First-principles data

Sn7Au2Ca (#139) by MS0 → calculated band gap 0.00 eV
Sr3As2O4Te2 (#166) by HISS+SOC → calculated band gap 2.15 eV
LiAgHgSiS4 (Pc), on the lattice of LiAgHgSiSe4 by HSE06 → calculated band gap 2.05 eV
Al3B2Sb5 (I-4m2), -4.5% biaxial strain in the (001) plane, other dimensions held by sX-LDA → calculated band gap 0.40 eV